DFT results

rupture of the Si–N linkage upon HF<sub>2</sub>⁻ attack on Si(OH)<sub>3</sub>–NH<sub>2</sub> (a molecular model of silicon nitride) in aqueous media, 1 M etchant, 4 more waters treated explicitly, associative channel by LC-ωPBE-D3(BJ)/SMD//B3LYP-D4 (remark: this method missed its lab check; ωB97M-V's Si-N barriers are far below those from measured etch rates) -> Gibbs energy barrier at 25 °C (largest rise from the reactants or any minimum reached first) 26.3 kJ/mol, log10 of the Eyring rate per bond in s⁻¹ (25 °C, 1 mol/L of etchant) 8.2
CoSi<sub>2</sub> [Fm-3m], site-exchange disorder, long-range order parameter S = 0.50 (S = 1 fully ordered, S = 0 fully random), ferromagnetic starting moments by r2SCAN on PBEsol geometries (remark: the lattice partly rebuilt itself on relaxing; a cell changed shape, which a film might not allow; not fully relaxed; this functional tends to overestimate metals' moments) -> density of states at the Fermi level 0.36 states/(eV atom), energy above the perfect crystal 0.327 eV/atom
the gas-phase ligand exchange TaH2(CH3O)3 + SiH4 → TaH3(CH3O)2 + SiH3OCH3 by ωB97X-D3(BJ) -> Ta-H distance (new bond in the first product) 1.77 Å, Ta-H Mayer bond order (new bond in the first product) 0.97, Hirshfeld charge on the Ta in the first product 0.59 e, Si-O distance (new bond in the second product) 1.65 Å, Si-O Mayer bond order (new bond in the second product) 1.13, Hirshfeld charge on the Si in the second product 0.38 e
tetragonal SrTiO3 [I4/mcm], Mn on Ti's site, charge -1, spin 2, about C1 symmetry, nucleus: Mn with 6 O at 1.92 to 2.10 Å, part of the defect and with the most spin by HSE06 hybrid DFT (remark: transition-metal guests' couplings missed their lab check; some of the distortion may be the host's own; the orbital term is left out, and may be large) -> principal ⁵⁵Mn hyperfine value (smallest in size) -68.6 MHz, principal ⁵⁵Mn hyperfine value (middle in size) -151 MHz, principal ⁵⁵Mn hyperfine value (largest in size) -180 MHz, core-polarization part of the isotropic ⁵⁵Mn hyperfine coupling -238 MHz
GaAs [F-43m], Ga-site C at a perfect 60° dislocation with Ga core, Burgers vector 1/2⟨110⟩, line along ⟨110⟩, glide plane (111), core structure: glide set, with a 5/7 ring and a single period, one defect per 16.0 Å of line by dielectric-dependent r2SCAN hybrid on r2SCAN geometries (remark: the same calculation in r2SCAN missed its lab check in Si) -> binding energy to the dislocation (positive if they attract, Fermi level at mid-gap, charge 0 at the core and +1 in the bulk) 2.01 eV
NbC [Fm-3m], indium on the niobium site (InNb) by RPBE on r2SCAN geometries (remark: not checked against measurements; the ideal crystal is unstable in this method) -> solution energy (against bulk In and bulk Nb) 5.10 eV
reaction 1/2 [RuCl2(CO)3]2(g) + H2O(g) → Ru(s) + CO2(g) + 2 CO(g) + 2 HCl(g) by r2SCAN+rVV10//rev-vdW-DF2 (remark: this method missed its lab check, putting depositions too far uphill) -> electronic reaction energy 2.73 eV, reaction free energy with each gas at 1 bar (200 °C) 0.13 eV, reaction free energy with each gas at 1 bar (300 °C) -0.35 eV, reaction free energy with each gas at 1 bar (400 °C) -0.82 eV
clean Au(111), ordered monolayer of the carboxylic acid C12H25NO2 (R-COOH → RCOO* + ½ H2, R = 11-aminoundecyl), areal density 4.58 nm⁻², 1-molecule supercell by optB88-vdW on rev-vdW-DF2 geometries (remark: not checked against measurements; without the herringbone reconstruction) -> reaction energy per molecule (from the uncoated surface and the gas, negative if favourable) -1.18 eV
Si, sulfur–indium complex (SSi–InSi), lowest formation energy configuration for each q by HSE06 hybrid DFT -> relaxation volume (charge +1, Fermi level at the valence band top) 10.5 Å³, relaxation volume (charge +1, Fermi level at the conduction band bottom) 7.7 Å³, slope of the formation energy with tensile biaxial strain in the (001) plane (charge +1, Fermi level at the valence band top) -81 meV/%, slope of the formation energy with tensile strain under uniaxial stress along [110] (charge +1, Fermi level at the valence band top, minimum over orientations) -40 meV/%, slope of the formation energy with tensile strain under uniaxial stress along [110] (charge +1, Fermi level at the valence band top, maximum over orientations) -36 meV/%
W in place of an interfacial Sc atom in the Al<sub>3</sub>Sc(111)/Ru(0001) coincidence cell, one impurity atom per 0.87 nm², near-coincidence match of 3:13 surface cells, in-plane rotation 16.1°, misfit accommodated by straining the ruthenium 2.7% and 2.7% by r2SCAN meta-GGA (remark: this method missed its lab check; an idealized interface, with no sites tried inside the Ru; the conductor would break within itself first) -> Rice-Wang change in the work of separation per solute atom (negative if embrittling) (solute on the Ru fracture surface) 3.08 eV, change in the work of separation per area (solute on the Ru fracture surface) 0.57 J/m²
scandium at the symmetric [-111] tilt boundary Σ13 (431) of bcc molybdenum, Mo-site substitution, solute areal density 0.99 nm⁻² by r2SCAN + Landauer transport (remark: this method missed its lab check on pure metals' clean boundaries; may not be converged) -> specific resistance added to the clean boundary's 0.021 fΩ m², specific resistance 0.831 fΩ m², mean electron reflection probability 49.6 %, Landauer conductance per area 0.5971 ×10¹⁵ S/m²
orthorhombic (Pca2_1) ZrO<sub>2</sub>(001) ferroelectric capacitor with W(110) electrodes at zero bias, 8-cation-layer film, bcc-W strained to the film lattice, abrupt monodomain model, polarization referenced to the cubic fluorite phase by PBEsol on r2SCAN+rVV10 geometries (remark: not checked against measurements) -> out-of-plane electric field in the film (negative if it opposes the polarization) 1.8 MV/cm